Comparing methods with experiment: density

### LiMnTiF6 (P321)
| source | value | notes |
|---|---|---|
| r2SCAN+U | 3.58 g/cm³ | calculated |
| expt. | 3.571 g/cm³ | trigonal, LiMnGaF6 type, X-ray density |

### GeSe (Pnma)
| source | value | notes |
|---|---|---|
| DFT (PBEsol) | 5.809 g/cm³ | calculated |
| expt. | 5.6 g/cm³ | - |
| expt. | 5.52 g/cm³ | orthorhombic |
| expt. | 5.529 g/cm³ | orthorhombic |

### MgSO4·H2O (C2/c)
| source | value | notes |
|---|---|---|
| r2SCAN meta-GGA | 2.58 g/cm³ | calculated |
| HSE06 hybrid DFT | 2.54 g/cm³ | calculated |
| DFT (PBE) | 2.46 g/cm³ | calculated |
| expt. | 2.571 g/cm³ | kieserite, X-ray |
| expt. | 2.57 g/cm³ | - |
| expt. | 2.573 g/cm³ | kieserite |
| expt. | 2.6 g/cm³ | kieserite, specific gravity |

### Bi4Ti3O12 (Fmm2)
| source | value | notes |
|---|---|---|
| r2SCAN+rVV10 | 7.97 g/cm³ | calculated |
| DFT (PBE) | 7.49 g/cm³ | calculated |
| expt. | 7850 kg/m³, or 7.85 g/cm³ | - |

### tetragonal GeP
| source | value | notes |
|---|---|---|
| r2SCAN+D4 | 4.88 g/cm³ | calculated |
| r2SCAN meta-GGA | 4.81 g/cm³ | calculated |
| DFT (PBEsol) | 4.92 g/cm³ | calculated |
| expt. | 4.9 g/cm³ | tetragonal high-pressure phase (distorted NaCl), quenched, X-ray density |

### SrI2·6H2O (P321)
| source | value | notes |
|---|---|---|
| r2SCAN+rVV10 | 2.83 g/cm³ | calculated |
| expt. | 2.672 g/cm³ | 298 K |
| expt. | 2.67 g/cm³ | hexagonal, single crystal |
| expt. | 2.7 g/cm³ | - |

### cubic perovskite KZnF3
| source | value | notes |
|---|---|---|
| r2SCAN meta-GGA | 4.05 g/cm³ | calculated |
| DFT (PBEsol) | 4.03 g/cm³ | calculated |
| HSE06 hybrid DFT | 3.95 g/cm³ | calculated |
| expt. | 4.024 g/cm³ | cubic perovskite, 295 K, X-ray density |
| expt. | 4.02 g/cm³ | perovskite |

### CsPrCdSe3 (Cmcm)
| source | value | notes |
|---|---|---|
| r2SCAN+rVV10 | 5.26 g/cm³ | calculated |
| DFT (PBEsol) | 5.4 g/cm³ | calculated |
| expt. | 5.318 g/cm³ | orthorhombic, 153 K, calculated from X-ray cell |